Computed values

Within DFT (r2SCAN), a Zn atom (bonded to 4 O; to 5 O without the defect; 2.17 Å from the defect) at an O vacancy (charge 0; the missing O was bonded to 1 In and 3 Zn; nearest metals In at 2.1 Å, Zn at 2.2 Å, Zn at 2.5 Å, Zn at 2.7 Å and Zn at 3.1 Å) in amorphous ternary oxide containing indium and zinc in a mole ratio of 1 to 5 (remark: not checked against measurements; a learned potential made the glass; it may ionize in a larger cell; with the core hole its sign may differ) is found to have a ΔE$_{B}$(Zn 1s, initial state) with respect to the pristine-film Zn average of 0.43 eV and an initial-state chemical shift of the Zn 1s XPS binding energy from the same atom's defect-free value of 0.47 eV.
Within RPBE at r2SCAN's lattice, the In-N pair (In$_{Sn}$–N$_{O}$) in tetragonal rutile tin(IV) oxide (charge +4, C1 symmetry, local vibrational mode: the highest of 4, mainly a stretch of O-N) (remark: its lab check passed, but had no case like this) is found to have a harm. freq. of 1241 1/cm.